Calculated properties

crystal & symmetry & system & theory & remark & result \\
\hline
amorphous In-Ga-O with In:Ga = 1:1 & - & Ga atom (bonded to 6 O; 3.08 Å from the defect) at interstitial H (charge -1; as a hydroxyl; nearest metals Ga at 2.5 Å, In at 2.5 Å, In at 2.7 Å, In at 2.7 Å and In at 2.8 Å) & r2SCAN & such values missed their lab check; a learned potential made the glass; it may ionize in a larger cell; metals trap two of the electrons, and in HSE06 such forms are almost never as stable as charge +1; includes a lasting rearrangement of the glass & ⁷¹Ga quadrupolar coupling constant C_Q -12.6 MHz; ηQ 0.43 \\
(111)-oriented germanium in which every top surface atom carries one H atom & - & etch step Br2(g) → Br (on a further Ge) + Br (on the site's own Ge), with the surface's Ge-Ge and Ge-Ge (the named bond) parted, and Ge-H formed (the first reaction of Br2 near the Ge-Ge back bond of (*Ge)3GeH), A_cell = 1.25 nm² & r2SCAN+rVV10 & - & out-of-plane dipole change per cell at the transition state (relative to the surface before reaction, positive outwards) -0.85 e Å; net charge on the reacting Ge atom at the transition state from Hirshfeld population analysis 0.07 e; change in outward dipole moment per cell from the initial surface to the adsorbed products -0.33 e Å \\
conversion of gaseous RuCl4 + 2 H2O into solid Ru and gaseous O2 + 4 HCl & - & - & rev-vdW-DF2 & this method missed its lab check, putting depositions too far uphill & electronic contribution to the reaction energy 2.93 eV; ΔrG at 200 °C, pi = 1 bar for every gas 1.45 eV; ΔrG at 300 °C, pi = 1 bar for every gas 1.21 eV; ΔrG at 400 °C, pi = 1 bar for every gas 0.97 eV \\
elementary step SiH2I2(ads) → SiH2I(ads) + I(ads) on CH2CHCH2-precovered (2.9 nm⁻²) δ-Ni2Si(100) with Ni termination, indexed in the b < a < c setting & - & slab cell with a surface area of 1.05 nm² & r2SCAN+rVV10//rev-vdW-DF2 & the same calculation in rev-vdW-DF2 missed its lab check on clean surfaces' barriers; the barrier may be too high, as the path starts above the reactants' lowest state; the saddle has no imaginary mode on a rigid slab; the layer rearranges into a higher form than its reference, and a lower one may exist; the barrier may be too low, as DFT didn't follow the whole path & transition-state level on the energy profile, with the gas-phase reactant as zero -0.79 eV; ETS(covered) − ETS(clean), both relative to the gas phase 1.72 eV \\
Si & - & Co–In defect pair (Co(i)–In(Si)), charge 0, spin 1, about C3v symmetry, nucleus: Si with 4 Si at 2.33 to 2.39 Å and 1 Co at 2.46 Å, 2.46 Å from the atom with the most spin, mean of 3 alike & r2SCAN on HSE06 geometries & the isotropic part lacks core polarization & Si-29 contact hyperfine constant -9.77 MHz; b(²⁹Si) (A∥ = a + 2b) 1.17 MHz \\
amorphous In-Ga-Zn-O (In:Ga:Zn = 3:1:2) & - & O atom (neighbours Zn at 1.97 Å (which has 4 O), In at 2.10 Å (6 O), In at 2.19 Å (4 O), In at 2.42 Å (7 O); 3.58 Å from the defect) at an O vacancy (charge 0; the missing O was bonded to 3 In and 1 Ga; nearest metals In at 1.9 Å, In at 2.1 Å, In at 2.3 Å, Ga at 2.9 Å and Zn at 3.3 Å) & HSE06 on r2SCAN geometries & such values missed their lab check; a learned potential made the glass & oxygen-17 quadrupolar coupling C_Q 2.41 MHz; ηQ 0.51 \\
AlN & - & Mg–Ge defect pair (Mg(Al)–Ge(Al)), charge -1, spin 1/2, about C1 symmetry, nucleus: Ge with 4 N at 1.90 to 2.00 Å, part of the defect and with the most spin & HSE06 & this charge is never the stable one; the isotropic part lacks core polarization & principal HFCC A(⁷³Ge), smallest in magnitude -506 MHz; intermediate-magnitude principal value of the ⁷³Ge hyperfine tensor -507 MHz; largest-magnitude principal value of the ⁷³Ge hyperfine tensor -534 MHz \\
an intermediate of the gas-phase ligand exchange WBr5 + AlCl3 → WBr4Cl + AlBrCl2 & - & doublet, with both the old and the new bonds & PBE0-D3(BJ)//ωB97X-D3(BJ) & not checked against measurements; strong spin-orbit coupling is left out & H_rel (298 K, separated reactants as zero) -105.8 kJ/mol \\
first-order saddle point on the gas-phase protolysis pathway from Ta(CH3)3Cl2 + HI to Ta(CH3)3ClI + HCl & - & singlet PES & ωB97X-D3(BJ) & - & forming H–Cl bond length 1.63 angstrom; BO_Mayer(H–Cl) of the forming bond 0.35 \\
gaseous SnO(OH)2 & - & name: dihydroxooxotin & binary-encounter-Bethe (BEB) theory on G0W0 levels//ωB97X-D3(BJ) & this method missed its lab check & maximum total ionisation cross section by electron impact 9.34 Å² \\
hydroxylated hexagonal La2O3(0001), with 10.0 OH per nm² & - & band of the Hf-O stretch of OH bonded to Hf and La (one mode per cell) at the reacting site after the step O-H* + O-HfCl3* → (O)2HfCl2* + HCl (earlier: HfCl4 binds at O-H and loses Cl as HCl), 1.2 nm² cell & PBEsol & not checked against measurements; one of several forms of this termination; the product may have lower forms & out-of-plane IR intensity per cell 4.7 km/mol \\
amorphous In-Zn-O with In:Zn = 2:1 & - & O atom (bonded to 1 In and 2 Zn; 3.00 Å from the defect) at interstitial H (charge -1; as H on metal; nearest metals Zn at 1.8 Å, In at 1.9 Å, Zn at 2.3 Å, Zn at 2.9 Å and In at 3.5 Å) & r2SCAN & not checked against measurements; a learned potential made the glass; usually not the lowest form at this charge; without the cell's charged background, about 0.2 eV higher per unit of positive charge; with the core hole its sign may differ & initial-state chemical shift of the O 1s binding energy from its mean in the defect-free film 0.09 eV; change in the atom's initial-state O 1s binding energy on introducing the defect 0.07 eV \\
gaseous SiF2(NH2)2 & - & name: diaminodifluorosilane & binary-encounter-Bethe (BEB) theory on G0W0 levels//ωB97X-D3(BJ) & not checked against measurements & incident electron energy at maximum ionization cross section 92 eV \\
a single Ge adatom on monolayer 1T-PtSe2 & - & - & rev-vdW-DF2 & the same calculation in r2SCAN+rVV10 missed its lab check on barriers & lowest hopping diffusion barrier 0.675 eV \\
amorphous In-Ga oxide (In:Ga = 2:1) & - & O atom (bonded to 3 Ga; 3.96 Å from the defect) at interstitial H (charge -1; as H on metal; nearest metals Ga at 1.6 Å, In at 2.5 Å, In at 2.8 Å, In at 3.0 Å and Ga at 3.2 Å) & HSE06 on r2SCAN geometries & such values missed their lab check; a learned potential made the glass; usually not the lowest form at this charge & oxygen-17 quadrupolar coupling C_Q 5.50 MHz \\
Br adsorbed on clean Rh(100), coverage 0.9 nm⁻² & - & removal of one surface atom as Rh(g), 1.15 nm² slab cell & r2SCAN+rVV10 & not checked against measurements; an upper bound; its electronic state is in doubt & E_removal (easiest site found, any ligands from the surface) 6.38 eV \\
monoclinic (P21/c) HfO2 with Y on 12.5% of the cation sites, Ti on 6.25% of the cation sites and compensating vacancies on 3.12% of the O sites & - & stress-free, one quasi-random Hf26Y4Ti2O62 cell & PBEsol & not checked against measurements; the polar phase is strongly distorted & ΔE relative to the polar Pca2_1 phase -37.7 meV per formula unit \\
amorphous Ga-Zn-O with Ga:Zn = 2:1 & - & O atom (bonded to 3 Ga; to 2 Ga and 1 Zn without the defect; 1.76 Å from the defect) at an O vacancy (charge +2; the missing O was bonded to 3 Ga; nearest metals Ga at 1.9 Å, Ga at 1.9 Å, Ga at 2.1 Å, Ga at 3.2 Å and Zn at 3.5 Å) & r2SCAN & such values missed their lab check; a learned potential made the glass; includes a lasting rearrangement of the glass & oxygen-17 quadrupolar coupling C_Q 5.29 MHz; ηQ 0.39 \\
Pt(111) slab with a p(2×2) array of O adatoms in threefold fcc positions (¼ monolayer) & - & C atom (in C5H4N; bonded to H and 2 C; 3.7 Å above the adsorbate-free surface's top heavy atom) of reacted pyridine (split into C5H4N (on O and Pt) and H (on Pt)), adsorbate coverage of 0.94 per nm² & r2SCAN on r2SCAN+rVV10 geometries & other products may be lower & ground-state partial charge on C from Bader analysis -0.04 e; C Bader charge (core-hole state, incl. hole charge) -1.27 e; increase in the adsorbate's Bader electron population with the core hole (an overestimate of the charge transfer) 0.68 \\
Pca2_1 HfO2 (101) slab in vacuum (4 cation layers) & - & P along [001], double-sided H2O adsorption (3 per face) with 1 H⁺ removed at P+ and re-adsorbed at P−, all per 36 Å² cell & PBEsol on r2SCAN+rVV10 geometries & not checked against measurements; the bare film is only metastable & ΔE_ads per cell for H2O on the clean film (negative for exothermic adsorption) -9.016 eV \\
CdTe & F-43m & stretched equally in all directions within (100), thickness unconstrained & r2SCAN & past the first instability in r2SCAN & in-plane normal stress along [010] at maximum stress (tension positive) 7.76 GPa; in-plane normal stress component orthogonal to [010] at the stress maximum (positive if tensile) 7.76 GPa; d_min(Cd–Te) at peak stress (neighbor pairs of the unstrained lattice) 3.09 angstrom; max. Cd-Te interatomic distance at max. stress (zero-strain neighbor list) 3.09 angstrom \\
a 5-atom Fe cluster on monolayer MoTe2 & - & lowest form found, unreacted with the surface & PBEsol & the same calculation in r2SCAN+rVV10 missed its lab check & E_form per atom (vs. bulk metal) 2.18 eV; binding energy per atom relative to free atoms (positive = bound) 3.47 eV \\
amorphous-phase SiO2, θ(F) = 4.1 nm⁻² & - & etch step (*O)SiF3 + CF3(g) → *OCF3 + SiF3(g) (CF3• breaking the last Si-O back bond, from the O side; once the site has reacted with 2 HF), starting geometry around one Si atom: Si-F bonds of 1.56, 1.57 and 1.57 Å, Si-O bond of 1.60 Å, in a cell of 1.45 nm² & r2SCAN+rVV10 & not checked against measurements; one patch of a glass that a learned potential made; one site of one small amorphous model; the surface is metastable, as it has a lower form & adsorption energy E_ads prior to reaction, with negative values for exothermic adsorption -0.28 eV; net reaction energy including product desorption, relative to the separated reactants 1.38 eV \\
a-La2O3/a-HfO2 interface with a nearby oxygen vacancy & - & 0.5 Å into the amorphous La2O3 from interface 1, total charge 0, reaction: the O vacancy + H2 → 2 H on its cations & r2SCAN & one path at one site in one model; the start was held apart, and is no minimum; the H2 is bound to the site; not checked against measurements & EIS − E(site⁰) − E(H2, gas) 0.27 eV \\